## YAsTe (Pnma, #62), T/K = 300
r²SCAN+rVV10 results
phonon thermal conductivity in the a direction inside one 100 nm grain: 3.6 W/m·K
κ_L along b in a single 100 nm grain: 5.2 W/m·K
phonon thermal conductivity in the c direction inside one 100 nm grain: 2.9 W/m·K